Crystal; System; Theory; Remark; Log10 of the forward rate constant in s⁻¹ (200 °C); Log10 of the forward rate constant in s⁻¹ (300 °C); Log10 of the forward rate constant in s⁻¹ (400 °C)
Si2H6_ads → 2 SiH3_ads on Ir(111) (initial acac coverage 3.1 nm⁻²); 1.61 nm² cell, acac: acetylacetonate; harmonic transition-state theory on rev-vdW-DF2; "this method missed its lab check on clean surfaces' barriers; it may split as it lands; the layer has a lower arrangement that the search missed; the layer rearranges into a higher form than its reference, and a lower one may exist; the search may have missed a lower arrangement of the layer; the path may rise further; only an estimate, as no saddle converged"; 5.2; 6.2; 6.9